r2SCAN+rVV10 predicts that a freestanding rutile-type SnO₂ (P42/mnm) nanosheet with (001) faces and a thickness of 10 cation layers (HF coverage of 1 per 23 Å² on each side) (remark: not checked against measurements; sensitive to the arrangement of H) has a relative change in interlayer spacing from the bulk value for cation layers 7 and 8 (layer 1 at the face with the higher vacuum level) of -2.2 %, a relative change in interlayer spacing from the bulk value for cation layers 8 and 9 (layer 1 at the face with the higher vacuum level) of 3.7 % and a relative change in interlayer spacing from the bulk value for cation layers 9 and 10 (layer 1 at the face with the higher vacuum level) of -7.0 %.